Simulation summary

r2SCAN predicts that trigonal ThAu2P2 (P-3m1, No. 164) has an optical permittivity ε_opt of 24.84, a wavenumber of the lowest optical phonon at the Γ point of 48 1/cm and a highest phonon frequency at Γ with the non-analytical term correction of 261 1/cm.
HSE06 predicts that monoclinic Berthollet's salt has an optical permittivity ε_opt of 2.10, a wavenumber of the lowest optical phonon at the Γ point of 54 1/cm and a highest phonon frequency at Γ with the non-analytical term correction of 1091 1/cm.
r2SCAN gives monoclinic Ba2AcN2Cl (Cm, No. 8) an optical permittivity ε_opt of 5.68.
r2SCAN gives tetragonal SrZnAsF (P4/nmm, No. 129) an optical permittivity ε_opt of 6.83.
r2SCAN gives RbIO3 (R3m) an optical permittivity ε_opt of 3.49.
r2SCAN gives tetragonal CaPb2F6 (I4/mmm, No. 139) an optical permittivity ε_opt of 2.87, a minimum optical vibrational frequency of 55 1/cm and a maximum vibrational wavenumber of 398 1/cm.
HSE06 gives tetragonal lead(II) tungstate an optical permittivity ε_opt of 4.25, a wavenumber of the lowest optical phonon at the Γ point of 48 1/cm and a highest phonon frequency at Γ with the non-analytical term correction of 943 1/cm. In the lab, it shows an electronic permittivity of 4.3 (single crystal, in the basal plane, 293 K, infrared reflectivity oscillator fit).
r2SCAN gives rhombohedral Lu3In3SiF22 (R-3, No. 148) an optical permittivity ε_opt of 2.03, a wavenumber of the lowest optical phonon at the Γ point of 51 1/cm and a highest phonon frequency at Γ with the non-analytical term correction of 738 1/cm.
HSE06 gives Na3(N3)2F (P-3m1) an optical permittivity ε_opt of 2.11, a wavenumber of the lowest optical phonon at the Γ point of -18 1/cm and a highest phonon frequency at Γ with the non-analytical term correction of 2348 1/cm.
r2SCAN gives hexagonal sodium peroxide (P-62m, No. 189) an optical permittivity ε_opt of 2.36, a wavenumber of the lowest optical phonon at the Γ point of 163 1/cm, a highest phonon frequency at Γ with the non-analytical term correction of 861 1/cm and an average frequency of the IR-active modes of 254 1/cm.
r2SCAN predicts that monoclinic cadmium selenocyanate (C2/m, No. 12) has an optical permittivity ε_opt of 3.55, a wavenumber of the lowest optical phonon at the Γ point of 54 1/cm and a highest phonon frequency at Γ with the non-analytical term correction of 2209 1/cm.
PBEsol predicts that rhombohedral trilithium hexafluoroaluminate (R-3, No. 148) has an optical permittivity ε_opt of 2.03, a wavenumber of the lowest optical phonon at the Γ point of 139 1/cm, a highest phonon frequency at Γ with the non-analytical term correction of 711 1/cm and a 1/ε∞ − 1/ε_0 of 0.375.